Computed values

compound & system & functional & remark & result \\
\hline
aqueous [RhCl(H2O)5]²⁺ & octahedral, singlet & ωB97M-V/SMD//B3LYP-D4 with 12 explicit outer waters & - & net IAO charge on the outer-sphere waters 0.76 e \\
bare W(110) & ordered monolayer of the amine C18H39N (R-NH2 → RNH2*, R = octadecyl), 4.72 molecules per nm², 1 per cell & rev-vdW-DF2 & this kind of calculation missed its lab check & monolayer thickness (top atom of the uncoated surface to top atom of the molecules, excluding H) 21.9 Å \\